Relaxed structures from a DFT study of these cases:
- a 2-atom Pd cluster on bare NiAl(110)
- a single Pd adatom on bare NiAl(110)
- a 3-atom Pd cluster on bare NiAl(110)
- a 4-atom Pd cluster on bare NiAl(110)
- a 5-atom Pd cluster on bare NiAl(110)
- a 6-atom Pd cluster on bare NiAl(110)

They can include metastable forms and reference structures, such as a clean host or a free molecule. Learned potentials proposed many of the starting structures, and made any amorphous part.

A slab (Al32Ni32Pd), relaxed in r2SCAN+rVV10 with the first 32 atoms held:
65
Lattice="11.4299 0 0 -5.7149 8.0822 0 0 0 24.6" pbc="T T F"
Al 1.429 0 2
Al 4.286 0 2
Al 7.144 0 2
Al 10.001 0 2
Ni 0 2.021 2
Ni 2.858 2.021 2
Ni 5.715 2.021 2
Ni 8.572 2.021 2
Al -1.429 4.041 2
Al 1.429 4.041 2
Al 4.286 4.041 2
Al 7.144 4.041 2
Ni -2.858 6.062 2
Ni 0 6.062 2
Ni 2.858 6.062 2
Ni 5.715 6.062 2
Ni 0 0 4.021
Ni 2.858 0 4.021
Ni 5.715 0 4.021
Ni 8.572 0 4.021
Al -1.429 2.021 4.021
Al 1.429 2.021 4.021
Al 4.286 2.021 4.021
Al 7.144 2.021 4.021
Ni -2.858 4.041 4.021
Ni 0 4.041 4.021
Ni 2.858 4.041 4.021
Ni 5.715 4.041 4.021
Al -4.286 6.062 4.021
Al -1.429 6.062 4.021
Al 1.429 6.062 4.021
Al 4.286 6.062 4.021
Al 1.429 0.024 6.034
Al 4.286 0 6.042
Al 10.001 0 6.043
Ni -0.004 2.036 6.038
Ni 2.861 2.036 6.038
Ni 5.733 2.002 6.005
Ni 8.555 2.002 6.004
Al -1.471 4.041 5.999
Al 4.329 4.041 5.999
Al 7.144 4.041 6.021
Ni -0.004 6.046 6.037
Ni 2.862 6.046 6.038
Ni -2.875 6.08 6.005
Ni 5.732 6.081 6.004
Al 1.429 8.059 6.034
Al 1.429 4.041 6.099
Ni 0.017 0.033 7.944
Ni 2.842 0.033 7.944
Ni -0.223 4.041 7.932
Ni 3.081 4.042 7.933
Ni 5.762 4.041 7.936
Ni 8.526 4.041 7.936
Ni 0.016 8.05 7.944
Ni 2.84 8.049 7.945
Al 4.334 1.994 8.14
Al 7.144 1.999 8.143
Al 9.953 1.993 8.141
Al -4.286 6.084 8.143
Al -1.477 6.089 8.14
Al 4.335 6.089 8.141
Al 1.429 2.087 8.178
Al 1.428 5.995 8.178
Pd 1.429 4.041 9.768

A slab (Al32Ni32Pd), relaxed in r2SCAN+rVV10 with the first 32 atoms held:
65
Lattice="11.4299 0 0 -5.7149 8.0822 0 0 0 24.6" pbc="T T F"
Al 1.429 0 2
Al 4.286 0 2
Al 7.144 0 2
Al 10.001 0 2
Ni 0 2.021 2
Ni 2.858 2.021 2
Ni 5.715 2.021 2
Ni 8.572 2.021 2
Al -1.429 4.041 2
Al 1.429 4.041 2
Al 4.286 4.041 2
Al 7.144 4.041 2
Ni -2.858 6.062 2
Ni 0 6.062 2
Ni 2.858 6.062 2
Ni 5.715 6.062 2
Ni 0 0 4.021
Ni 2.858 0 4.021
Ni 5.715 0 4.021
Ni 8.572 0 4.021
Al -1.429 2.021 4.021
Al 1.429 2.021 4.021
Al 4.286 2.021 4.021
Al 7.144 2.021 4.021
Ni -2.858 4.041 4.021
Ni 0 4.041 4.021
Ni 2.858 4.041 4.021
Ni 5.715 4.041 4.021
Al -4.286 6.062 4.021
Al -1.429 6.062 4.021
Al 1.429 6.062 4.021
Al 4.286 6.062 4.021
Ni 0 2.021 6.003
Ni 2.837 2.02 6.009
Ni 5.715 2.021 6.01
Ni 8.593 2.022 6.009
Al -1.418 4.05 6.027
Al 1.418 4.05 6.026
Ni 5.716 6.043 6.024
Ni -2.858 6.062 6.013
Ni -0.001 6.081 6.025
Ni 2.857 6.061 6.014
Al -4.297 8.073 6.027
Al 4.297 8.073 6.027
Al 4.287 0.004 6.06
Al 7.144 0.005 6.059
Al 4.287 4.036 6.059
Al 7.142 4.037 6.061
Ni -2.797 4.065 7.936
Ni 0.001 4.06 7.943
Ni 2.796 4.06 7.935
Ni -2.918 8.059 7.936
Ni 2.918 8.063 7.936
Ni 5.714 8.063 7.943
Ni 5.717 0.018 8.006
Ni 5.714 4.019 8.008
Al -1.394 2.021 8.142
Al 1.394 2.02 8.142
Al 4.175 2.018 8.082
Al 7.255 2.024 8.083
Al 4.292 6.036 8.145
Al 7.136 6.035 8.148
Al -1.421 6.087 8.148
Al 1.424 6.086 8.145
Pd 5.715 2.005 9.847

A slab (Al32Ni32Pd), relaxed in RPBE with the first 32 atoms held:
65
Lattice="11.4299 0 0 -5.7149 8.0822 0 0 0 24.6" pbc="T T F"
Al 1.429 0 2
Al 4.286 0 2
Al 7.144 0 2
Al 10.001 0 2
Ni 0 2.021 2
Ni 2.858 2.021 2
Ni 5.715 2.021 2
Ni 8.572 2.021 2
Al -1.429 4.041 2
Al 1.429 4.041 2
Al 4.286 4.041 2
Al 7.144 4.041 2
Ni -2.858 6.062 2
Ni 0 6.062 2
Ni 2.858 6.062 2
Ni 5.715 6.062 2
Ni 0 0 4.021
Ni 2.858 0 4.021
Ni 5.715 0 4.021
Ni 8.572 0 4.021
Al -1.429 2.021 4.021
Al 1.429 2.021 4.021
Al 4.286 2.021 4.021
Al 7.144 2.021 4.021
Ni -2.858 4.041 4.021
Ni 0 4.041 4.021
Ni 2.858 4.041 4.021
Ni 5.715 4.041 4.021
Al -4.286 6.062 4.021
Al -1.429 6.062 4.021
Al 1.429 6.062 4.021
Al 4.286 6.062 4.021
Al 1.429 0.025 6.112
Al 4.286 0 6.123
Al 10.001 0 6.123
Ni -0.004 2.037 6.108
Ni 2.862 2.037 6.108
Ni 5.733 2.002 6.067
Ni 8.555 2.002 6.067
Al -1.468 4.041 6.078
Al 4.325 4.041 6.078
Al 7.144 4.041 6.1
Ni -0.004 6.046 6.108
Ni 2.861 6.046 6.108
Ni -2.875 6.081 6.067
Ni 5.733 6.081 6.066
Al 1.429 8.057 6.112
Al 1.429 4.041 6.172
Ni 0.021 0.04 8.098
Ni 2.837 0.04 8.098
Ni -0.213 4.041 8.076
Ni 3.071 4.041 8.076
Ni 5.764 4.041 8.087
Ni 8.523 4.041 8.087
Ni 0.021 8.043 8.098
Ni 2.837 8.043 8.098
Al 4.339 1.992 8.29
Al 7.144 1.997 8.294
Al 9.948 1.992 8.29
Al 1.429 2.099 8.343
Al 1.429 5.984 8.343
Al -4.286 6.086 8.294
Al -1.482 6.091 8.29
Al 4.34 6.091 8.29
Pd 1.429 4.041 10.014

A slab (Al32Ni32Pd2), relaxed in r2SCAN+rVV10 with the first 32 atoms held:
66
Lattice="11.4299 0 0 -5.7149 8.0822 0 0 0 24.6" pbc="T T F"
Al 1.429 0 2
Al 4.286 0 2
Al 7.144 0 2
Al 10.001 0 2
Ni 0 2.021 2
Ni 2.858 2.021 2
Ni 5.715 2.021 2
Ni 8.572 2.021 2
Al -1.429 4.041 2
Al 1.429 4.041 2
Al 4.286 4.041 2
Al 7.144 4.041 2
Ni -2.858 6.062 2
Ni 0 6.062 2
Ni 2.858 6.062 2
Ni 5.715 6.062 2
Ni 0 0 4.021
Ni 2.858 0 4.021
Ni 5.715 0 4.021
Ni 8.572 0 4.021
Al -1.429 2.021 4.021
Al 1.429 2.021 4.021
Al 4.286 2.021 4.021
Al 7.144 2.021 4.021
Ni -2.858 4.041 4.021
Ni 0 4.041 4.021
Ni 2.858 4.041 4.021
Ni 5.715 4.041 4.021
Al -4.286 6.062 4.021
Al -1.429 6.062 4.021
Al 1.429 6.062 4.021
Al 4.286 6.062 4.021
Al 1.439 0.011 6.046
Al 4.277 0.011 6.045
Ni -0.016 2.017 6.021
Ni 2.857 2.04 6.032
Ni 5.731 2.018 6.022
Ni 8.573 2.011 6.012
Al -1.445 4.042 6.023
Al 1.402 4.04 6.028
Al 4.313 4.042 6.028
Al 7.16 4.041 6.023
Ni 2.858 6.041 6.033
Ni -2.859 6.072 6.013
Ni -0.015 6.064 6.022
Ni 5.73 6.065 6.022
Al 1.439 8.071 6.044
Al 4.275 8.071 6.045
Ni 5.717 0 7.932
Ni 11.428 0 7.934
Ni -2.857 4.042 7.943
Ni -0.08 4.039 7.928
Ni 2.857 4.038 7.873
Ni 5.795 4.044 7.928
Ni 2.859 0.024 7.981
Ni 2.856 8.059 7.979
Al 1.365 2.013 8.139
Al 4.352 2.015 8.136
Al 7.17 2.005 8.148
Al 9.973 2.005 8.148
Al -4.259 6.078 8.148
Al -1.454 6.078 8.148
Al 1.366 6.067 8.14
Al 4.348 6.069 8.142
Pd 2.859 2.624 9.904
Pd 2.856 5.443 9.908

A slab (Al32Ni32Pd2), relaxed in r2SCAN+rVV10 with the first 32 atoms held:
66
Lattice="11.4299 0 0 -5.7149 8.0822 0 0 0 24.6" pbc="T T F"
Al 1.429 0 2
Al 4.286 0 2
Al 7.144 0 2
Al 10.001 0 2
Ni 0 2.021 2
Ni 2.858 2.021 2
Ni 5.715 2.021 2
Ni 8.572 2.021 2
Al -1.429 4.041 2
Al 1.429 4.041 2
Al 4.286 4.041 2
Al 7.144 4.041 2
Ni -2.858 6.062 2
Ni 0 6.062 2
Ni 2.858 6.062 2
Ni 5.715 6.062 2
Ni 0 0 4.021
Ni 2.858 0 4.021
Ni 5.715 0 4.021
Ni 8.572 0 4.021
Al -1.429 2.021 4.021
Al 1.429 2.021 4.021
Al 4.286 2.021 4.021
Al 7.144 2.021 4.021
Ni -2.858 4.041 4.021
Ni 0 4.041 4.021
Ni 2.858 4.041 4.021
Ni 5.715 4.041 4.021
Al -4.286 6.062 4.021
Al -1.429 6.062 4.021
Al 1.429 6.062 4.021
Al 4.286 6.062 4.021
Al 1.429 0.023 6.049
Ni -0.001 2.031 6.027
Ni 2.87 2.032 6.035
Ni 5.729 2.004 5.994
Ni 8.543 2.001 5.998
Al -1.457 4.036 6.025
Al 4.335 4.048 5.985
Al 7.139 4.047 6.009
Ni 0 6.035 6.045
Ni 2.852 6.042 6.037
Ni -2.868 6.077 6.002
Ni 5.731 6.094 6.018
Al -1.421 8.074 6.028
Al 1.419 8.054 6.023
Al 1.418 4.035 6.11
Al 4.285 8.08 6.051
Ni 2.893 0.012 7.935
Ni 3.103 4.037 7.909
Ni 5.761 4.05 7.93
Ni 8.49 4.054 7.928
Ni 0.006 8.04 7.938
Ni 2.797 8.035 7.935
Ni -0.223 3.999 8.014
Ni -5.704 8.079 7.983
Al 4.354 1.994 8.133
Al 7.113 1.998 8.133
Al 9.862 1.991 8.077
Al 1.525 2.092 8.139
Al -4.285 6.089 8.139
Al -1.467 6.061 8.137
Al 4.322 6.087 8.143
Al 1.418 6.001 8.181
Pd 1.516 4.133 9.791
Pd -0.063 1.82 9.876

A slab (Al32Ni32Pd2), relaxed in RPBE with the first 32 atoms held:
66
Lattice="11.4299 0 0 -5.7149 8.0822 0 0 0 24.6" pbc="T T F"
Al 1.429 0 2
Al 4.286 0 2
Al 7.144 0 2
Al 10.001 0 2
Ni 0 2.021 2
Ni 2.858 2.021 2
Ni 5.715 2.021 2
Ni 8.572 2.021 2
Al -1.429 4.041 2
Al 1.429 4.041 2
Al 4.286 4.041 2
Al 7.144 4.041 2
Ni -2.858 6.062 2
Ni 0 6.062 2
Ni 2.858 6.062 2
Ni 5.715 6.062 2
Ni 0 0 4.021
Ni 2.858 0 4.021
Ni 5.715 0 4.021
Ni 8.572 0 4.021
Al -1.429 2.021 4.021
Al 1.429 2.021 4.021
Al 4.286 2.021 4.021
Al 7.144 2.021 4.021
Ni -2.858 4.041 4.021
Ni 0 4.041 4.021
Ni 2.858 4.041 4.021
Ni 5.715 4.041 4.021
Al -4.286 6.062 4.021
Al -1.429 6.062 4.021
Al 1.429 6.062 4.021
Al 4.286 6.062 4.021
Al 1.44 0.013 6.124
Al 4.276 0.013 6.124
Ni -0.015 2.017 6.085
Ni 2.857 2.041 6.101
Ni 5.73 2.017 6.086
Ni 8.573 2.01 6.074
Al -1.446 4.042 6.1
Al 1.405 4.041 6.108
Al 4.31 4.041 6.108
Al 7.161 4.041 6.1
Ni 2.858 6.041 6.102
Ni -2.858 6.073 6.074
Ni -0.014 6.065 6.086
Ni 5.73 6.066 6.086
Al 1.44 8.069 6.123
Al 4.275 8.069 6.123
Ni 2.857 4.039 8.03
Ni 2.858 0.027 8.136
Ni 5.716 0 8.082
Ni 11.428 0 8.082
Ni -2.857 4.042 8.095
Ni -0.084 4.041 8.074
Ni 5.799 4.042 8.074
Ni 2.857 8.056 8.134
Al 1.366 2.021 8.291
Al 4.349 2.021 8.29
Al 7.172 2.003 8.295
Al 9.973 2.003 8.295
Al -4.258 6.08 8.295
Al -1.456 6.08 8.295
Al 1.368 6.06 8.293
Al 4.347 6.061 8.294
Pd 2.858 2.586 10.127
Pd 2.857 5.486 10.13

A slab (Al32Ni32Pd3), relaxed in r2SCAN+rVV10 with the first 32 atoms held:
67
Lattice="11.4299 0 0 -5.7149 8.0822 0 0 0 24.6" pbc="T T F"
Al 1.429 0 2
Al 4.286 0 2
Al 7.144 0 2
Al 10.001 0 2
Ni 0 2.021 2
Ni 2.858 2.021 2
Ni 5.715 2.021 2
Ni 8.572 2.021 2
Al -1.429 4.041 2
Al 1.429 4.041 2
Al 4.286 4.041 2
Al 7.144 4.041 2
Ni -2.858 6.062 2
Ni 0 6.062 2
Ni 2.858 6.062 2
Ni 5.715 6.062 2
Ni 0 0 4.021
Ni 2.858 0 4.021
Ni 5.715 0 4.021
Ni 8.572 0 4.021
Al -1.429 2.021 4.021
Al 1.429 2.021 4.021
Al 4.286 2.021 4.021
Al 7.144 2.021 4.021
Ni -2.858 4.041 4.021
Ni 0 4.041 4.021
Ni 2.858 4.041 4.021
Ni 5.715 4.041 4.021
Al -4.286 6.062 4.021
Al -1.429 6.062 4.021
Al 1.429 6.062 4.021
Al 4.286 6.062 4.021
Al 1.482 0.002 6.028
Al 4.32 0 5.988
Al 7.111 0.001 5.988
Al 9.947 0.001 6.022
Ni 2.874 2.028 6.031
Ni 8.556 2.028 6.032
Ni 5.714 2.053 6.02
Al -1.423 4.018 6.037
Al 1.423 4.018 6.037
Al 4.289 4.06 6.049
Al 7.142 4.061 6.048
Ni 0.001 6.037 6.001
Ni 2.839 6.05 6.039
Ni -2.839 6.052 6.04
Ni 5.715 6.086 6.046
Ni 0 1.999 6.055
Ni -0.007 0.011 7.802
Ni -2.83 4.029 7.946
Ni 2.83 4.028 7.944
Ni -2.653 8.078 7.917
Ni 0.002 8.077 7.923
Ni 2.66 8.077 7.914
Ni -0.002 3.98 7.951
Ni 5.718 4.011 7.969
Al -1.383 6.022 8.143
Al 1.384 6.022 8.143
Al 1.464 1.973 8.214
Al 4.31 2.04 8.154
Al 7.123 2.038 8.153
Al 9.963 1.973 8.22
Al -4.208 6.114 8.171
Al 4.208 6.109 8.173
Pd 1.412 0.007 9.835
Pd 10.015 0.001 9.843
Pd 5.718 5.611 9.969

A slab (Al32Ni32Pd3), relaxed in r2SCAN+rVV10 with the first 32 atoms held:
67
Lattice="11.4299 0 0 -5.7149 8.0822 0 0 0 24.6" pbc="T T F"
Al 1.429 0 2
Al 4.286 0 2
Al 7.144 0 2
Al 10.001 0 2
Ni 0 2.021 2
Ni 2.858 2.021 2
Ni 5.715 2.021 2
Ni 8.572 2.021 2
Al -1.429 4.041 2
Al 1.429 4.041 2
Al 4.286 4.041 2
Al 7.144 4.041 2
Ni -2.858 6.062 2
Ni 0 6.062 2
Ni 2.858 6.062 2
Ni 5.715 6.062 2
Ni 0 0 4.021
Ni 2.858 0 4.021
Ni 5.715 0 4.021
Ni 8.572 0 4.021
Al -1.429 2.021 4.021
Al 1.429 2.021 4.021
Al 4.286 2.021 4.021
Al 7.144 2.021 4.021
Ni -2.858 4.041 4.021
Ni 0 4.041 4.021
Ni 2.858 4.041 4.021
Ni 5.715 4.041 4.021
Al -4.286 6.062 4.021
Al -1.429 6.062 4.021
Al 1.429 6.062 4.021
Al 4.286 6.062 4.021
Al 4.31 0.002 6.036
Al 7.158 0.022 6.019
Al 9.985 0.003 6.025
Ni 0.01 2.004 6.019
Ni 2.843 1.987 6.029
Ni 8.572 2.046 6.044
Al -1.396 4.05 6.003
Al 1.437 4.032 6.024
Al 4.238 4.029 6.003
Ni 5.693 6.046 6.036
Ni -2.85 6.064 6.046
Ni 0.029 6.078 6.012
Ni 2.842 6.07 6.003
Al -4.309 8.06 6.021
Ni 5.724 2.037 6.054
Al 7.153 4.049 6.092
Ni 5.806 0.034 7.932
Ni 8.559 0.034 7.944
Ni 0.045 4.042 7.924
Ni 5.513 4.054 7.918
Ni -2.876 8.028 7.878
Ni 5.657 8.057 7.926
Ni 2.815 4.027 7.96
Ni -2.644 4.059 7.957
Al -1.406 2.01 8.142
Al 7.07 5.988 8.139
Al -1.321 6.082 8.144
Al 1.453 6.07 8.147
Al 4.217 6.079 8.143
Al 1.385 2.009 8.157
Al 4.295 2.004 8.159
Al 7.167 2.1 8.207
Pd 7.134 4.072 9.798
Pd 2.843 1.289 9.935
Pd -2.867 6.56 9.926

A slab (Al32Ni32Pd3), relaxed in RPBE with the first 32 atoms held:
67
Lattice="11.4299 0 0 -5.7149 8.0822 0 0 0 24.6" pbc="T T F"
Al 1.429 0 2
Al 4.286 0 2
Al 7.144 0 2
Al 10.001 0 2
Ni 0 2.021 2
Ni 2.858 2.021 2
Ni 5.715 2.021 2
Ni 8.572 2.021 2
Al -1.429 4.041 2
Al 1.429 4.041 2
Al 4.286 4.041 2
Al 7.144 4.041 2
Ni -2.858 6.062 2
Ni 0 6.062 2
Ni 2.858 6.062 2
Ni 5.715 6.062 2
Ni 0 0 4.021
Ni 2.858 0 4.021
Ni 5.715 0 4.021
Ni 8.572 0 4.021
Al -1.429 2.021 4.021
Al 1.429 2.021 4.021
Al 4.286 2.021 4.021
Al 7.144 2.021 4.021
Ni -2.858 4.041 4.021
Ni 0 4.041 4.021
Ni 2.858 4.041 4.021
Ni 5.715 4.041 4.021
Al -4.286 6.062 4.021
Al -1.429 6.062 4.021
Al 1.429 6.062 4.021
Al 4.286 6.062 4.021
Al 4.305 0.002 6.114
Al 7.158 0.023 6.093
Al 9.987 0.002 6.101
Ni 0.009 2.006 6.082
Ni 2.842 1.99 6.101
Ni 5.723 2.038 6.125
Ni 8.573 2.045 6.113
Al 1.436 4.032 6.1
Al 4.242 4.03 6.077
Al -1.403 4.051 6.083
Ni 5.699 6.045 6.112
Ni -2.851 6.064 6.127
Ni 0.026 6.077 6.077
Ni 2.841 6.069 6.064
Al -4.304 8.059 6.098
Al 7.156 4.051 6.163
Ni -2.88 8.036 8.035
Ni 5.81 0.038 8.075
Ni 8.557 0.037 8.091
Ni 0.045 4.044 8.069
Ni 2.815 4.026 8.106
Ni -2.657 4.061 8.106
Ni 5.524 4.052 8.051
Ni 5.662 8.052 8.07
Al -1.403 2.009 8.29
Al 1.384 2.005 8.312
Al 4.293 1.999 8.312
Al 7.079 5.982 8.322
Al -1.323 6.092 8.3
Al 1.455 6.071 8.296
Al 4.214 6.079 8.292
Al 7.169 2.104 8.363
Pd 7.11 4.038 10.043
Pd 2.844 1.346 10.165
Pd -2.841 6.554 10.161

A slab (Al32Ni32Pd4), relaxed in r2SCAN+rVV10 with the first 32 atoms held:
68
Lattice="11.4299 0 0 -5.7149 8.0822 0 0 0 24.6" pbc="T T F"
Al 1.429 0 2
Al 4.286 0 2
Al 7.144 0 2
Al 10.001 0 2
Ni 0 2.021 2
Ni 2.858 2.021 2
Ni 5.715 2.021 2
Ni 8.572 2.021 2
Al -1.429 4.041 2
Al 1.429 4.041 2
Al 4.286 4.041 2
Al 7.144 4.041 2
Ni -2.858 6.062 2
Ni 0 6.062 2
Ni 2.858 6.062 2
Ni 5.715 6.062 2
Ni 0 0 4.021
Ni 2.858 0 4.021
Ni 5.715 0 4.021
Ni 8.572 0 4.021
Al -1.429 2.021 4.021
Al 1.429 2.021 4.021
Al 4.286 2.021 4.021
Al 7.144 2.021 4.021
Ni -2.858 4.041 4.021
Ni 0 4.041 4.021
Ni 2.858 4.041 4.021
Ni 5.715 4.041 4.021
Al -4.286 6.062 4.021
Al -1.429 6.062 4.021
Al 1.429 6.062 4.021
Al 4.286 6.062 4.021
Al 1.472 0 6.009
Al 4.286 0 6.027
Al 7.1 0.001 6.009
Al 10.001 0 6.026
Ni 0.022 2.005 6.028
Ni 2.869 2.035 6.025
Ni 5.703 2.034 6.025
Ni 8.552 2.004 6.029
Al -1.43 4.021 6.041
Al 4.287 4.062 6.041
Ni -2.845 6.048 6.026
Ni -0.011 6.047 6.024
Ni 2.836 6.078 6.029
Ni 5.735 6.079 6.029
Al 1.429 4.041 6.053
Al 7.144 4.042 6.051
Ni 0.089 0.002 7.867
Ni 2.905 0.001 7.944
Ni 5.667 -0.001 7.944
Ni 8.483 0 7.867
Ni -0.01 4.02 7.964
Ni 8.582 4.02 7.964
Ni 2.868 4.064 7.964
Ni 5.705 4.062 7.964
Al -1.429 2.02 8.087
Al 4.287 2.041 8.146
Al -1.429 6.042 8.146
Al 4.287 6.063 8.088
Al 1.498 2.051 8.162
Al 7.075 2.05 8.162
Al -4.218 6.032 8.162
Al 1.36 6.032 8.162
Pd -0.008 1.386 9.936
Pd 8.582 1.385 9.936
Pd 2.866 6.699 9.936
Pd 5.707 6.699 9.936

A slab (Al32Ni32Pd4), relaxed in r2SCAN+rVV10 with the first 32 atoms held:
68
Lattice="11.4299 0 0 -5.7149 8.0822 0 0 0 24.6" pbc="T T F"
Al 1.429 0 2
Al 4.286 0 2
Al 7.144 0 2
Al 10.001 0 2
Ni 0 2.021 2
Ni 2.858 2.021 2
Ni 5.715 2.021 2
Ni 8.572 2.021 2
Al -1.429 4.041 2
Al 1.429 4.041 2
Al 4.286 4.041 2
Al 7.144 4.041 2
Ni -2.858 6.062 2
Ni 0 6.062 2
Ni 2.858 6.062 2
Ni 5.715 6.062 2
Ni 0 0 4.021
Ni 2.858 0 4.021
Ni 5.715 0 4.021
Ni 8.572 0 4.021
Al -1.429 2.021 4.021
Al 1.429 2.021 4.021
Al 4.286 2.021 4.021
Al 7.144 2.021 4.021
Ni -2.858 4.041 4.021
Ni 0 4.041 4.021
Ni 2.858 4.041 4.021
Ni 5.715 4.041 4.021
Al -4.286 6.062 4.021
Al -1.429 6.062 4.021
Al 1.429 6.062 4.021
Al 4.286 6.062 4.021
Ni 0.015 2.022 6.032
Ni 2.885 2.023 5.982
Ni 5.688 2.022 5.982
Ni 8.557 2.019 6.033
Al 1.453 4.048 6.021
Al 7.12 4.048 6.02
Al 4.287 4.061 6.01
Ni -2.844 6.033 6.044
Ni -0.012 6.033 6.043
Ni 2.869 6.091 6.044
Ni 5.702 6.091 6.045
Al -4.261 8.077 6.017
Al -1.429 8.065 6.009
Al 1.403 8.077 6.018
Al 10.002 0.014 6.1
Al -1.429 4.027 6.098
Ni 2.916 4.079 7.929
Ni 5.657 4.077 7.929
Ni -2.8 8.052 7.927
Ni -0.058 8.051 7.928
Ni 0.187 0.026 7.986
Ni 8.387 0.028 7.987
Ni 0.172 4.018 7.987
Ni 8.4 4.019 7.987
Al 1.583 2.024 8.079
Al 4.286 2.023 8.126
Al 6.99 2.024 8.079
Al 10.001 2.011 8.058
Al -1.43 6.036 8.171
Al -4.284 6.062 8.164
Al 1.427 6.062 8.165
Al 4.287 6.096 8.177
Pd 0.067 2.041 9.901
Pd 8.505 2.046 9.901
Pd -1.427 4.354 9.9
Pd 4.285 7.809 9.886

A slab (Al32Ni32Pd4), relaxed in r2SCAN+rVV10 with the first 32 atoms held:
68
Lattice="11.4299 0 0 -5.7149 8.0822 0 0 0 24.6" pbc="T T F"
Al 1.429 0 2
Al 4.286 0 2
Al 7.144 0 2
Al 10.001 0 2
Ni 0 2.021 2
Ni 2.858 2.021 2
Ni 5.715 2.021 2
Ni 8.572 2.021 2
Al -1.429 4.041 2
Al 1.429 4.041 2
Al 4.286 4.041 2
Al 7.144 4.041 2
Ni -2.858 6.062 2
Ni 0 6.062 2
Ni 2.858 6.062 2
Ni 5.715 6.062 2
Ni 0 0 4.021
Ni 2.858 0 4.021
Ni 5.715 0 4.021
Ni 8.572 0 4.021
Al -1.429 2.021 4.021
Al 1.429 2.021 4.021
Al 4.286 2.021 4.021
Al 7.144 2.021 4.021
Ni -2.858 4.041 4.021
Ni 0 4.041 4.021
Ni 2.858 4.041 4.021
Ni 5.715 4.041 4.021
Al -4.286 6.062 4.021
Al -1.429 6.062 4.021
Al 1.429 6.062 4.021
Al 4.286 6.062 4.021
Ni 0.02 2.028 6.024
Ni 2.857 2.047 6.016
Ni 5.695 2.027 6.024
Al -1.436 4.011 6.034
Al 7.151 4.011 6.034
Al 1.429 4.058 6.04
Al 4.285 4.058 6.04
Ni -2.857 6.034 6.001
Ni -0.02 6.044 6.038
Ni 5.735 6.043 6.038
Al -4.255 8.079 5.978
Al -1.461 8.079 5.978
Al 1.373 8.08 6.035
Al 4.343 8.08 6.032
Ni 8.573 1.996 6.06
Ni 2.857 6.083 6.054
Ni 8.576 0.005 7.81
Ni -0.025 4.024 7.938
Ni 2.857 3.998 7.949
Ni 5.739 4.024 7.939
Ni 8.572 3.97 7.949
Ni -5.49 8.069 7.919
Ni -2.858 8.069 7.908
Ni -0.228 8.07 7.922
Al -4.24 6.011 8.142
Al -1.476 6.011 8.143
Al -1.382 1.966 8.222
Al 1.451 2.033 8.154
Al 4.262 2.034 8.153
Al 7.097 1.966 8.219
Al 1.349 6.101 8.187
Al 4.366 6.101 8.188
Pd 1.44 8.079 9.821
Pd 4.276 8.079 9.824
Pd 2.857 5.575 9.976
Pd 2.855 7.369 11.887

A slab (Al32Ni32Pd4), relaxed in RPBE with the first 32 atoms held:
68
Lattice="11.4299 0 0 -5.7149 8.0822 0 0 0 24.6" pbc="T T F"
Al 1.429 0 2
Al 4.286 0 2
Al 7.144 0 2
Al 10.001 0 2
Ni 0 2.021 2
Ni 2.858 2.021 2
Ni 5.715 2.021 2
Ni 8.572 2.021 2
Al -1.429 4.041 2
Al 1.429 4.041 2
Al 4.286 4.041 2
Al 7.144 4.041 2
Ni -2.858 6.062 2
Ni 0 6.062 2
Ni 2.858 6.062 2
Ni 5.715 6.062 2
Ni 0 0 4.021
Ni 2.858 0 4.021
Ni 5.715 0 4.021
Ni 8.572 0 4.021
Al -1.429 2.021 4.021
Al 1.429 2.021 4.021
Al 4.286 2.021 4.021
Al 7.144 2.021 4.021
Ni -2.858 4.041 4.021
Ni 0 4.041 4.021
Ni 2.858 4.041 4.021
Ni 5.715 4.041 4.021
Al -4.286 6.062 4.021
Al -1.429 6.062 4.021
Al 1.429 6.062 4.021
Al 4.286 6.062 4.021
Al 1.47 0 6.086
Al 4.286 0 6.102
Al 7.103 0 6.086
Al 10.001 0 6.108
Ni 0.018 2.005 6.103
Ni 2.87 2.036 6.087
Ni 5.703 2.036 6.088
Ni 8.554 2.005 6.103
Al -1.429 4.017 6.119
Al 1.429 4.041 6.13
Al 7.144 4.042 6.129
Al 4.286 4.066 6.119
Ni -2.845 6.047 6.088
Ni -0.012 6.047 6.087
Ni 2.839 6.078 6.103
Ni 5.733 6.078 6.103
Ni 0.094 0.001 8.019
Ni 8.478 0 8.019
Ni 2.909 0.001 8.089
Ni 5.663 0 8.089
Ni -0.011 4.016 8.113
Ni 8.584 4.017 8.113
Ni 2.869 4.067 8.113
Ni 5.704 4.066 8.113
Al 1.502 2.048 8.31
Al 4.286 2.043 8.294
Al 7.071 2.048 8.31
Al 10.001 2.004 8.259
Al -4.213 6.035 8.31
Al -1.429 6.04 8.294
Al 1.356 6.035 8.31
Al 4.287 6.079 8.26
Pd 0.021 1.419 10.159
Pd 8.553 1.418 10.159
Pd 2.837 6.665 10.16
Pd 5.735 6.666 10.16
